| Crystal | Space group | System | Theory | Maximum atomic displacement in the host lattice [Å] |
|---|---|---|---|---|
| trigonal CuIn2NiPd | P3m1, #156 | neutral native Pd interstitial (Pd_i), calculated in a cell of 30 atoms | r2SCAN | 0.310 |
| tetragonal MgS3Zn2 | I-4m2, #119 | neutral native S interstitial (S_i), calculated in a cell of 30 atoms | r2SCAN | 1.079 |